First-principles data

formula; system; functional; remark; log10 of the first-order rate constant for molecular desorption in s⁻¹ at 150 °C
methyl-functionalized amorphous SiO2 (model of SiOCH) with 2.8 Si-CH3/nm² and 1.4 OH/nm²; "tricarbonyl(trimethylenemethane)ruthenium adsorbed on a full inhibitor layer of acetic acid (bound by AcOH + OH* → C2H3O2* + H2O; 0.7 per nm²), 1.45 nm² supercell"; transition-state theory on ωB97M-V//r2SCAN+rVV10; "not checked against measurements; one patch of a glass that a learned potential made; the slab may have a lower form; with estimated vibrations"; 12.2